Compound & Symmetry & Case & Method & Largest long-lived d-shell local moment in the paramagnetic state [μ_B] & Largest instantaneous d-shell magnetic moment [μ_B] \\
\hline
CrTi2ZrN4 & P4/mmm & Nb_Zr, 1 in every 4 substituted & PBEsol+DMFT & 2.531 & 2.943 \\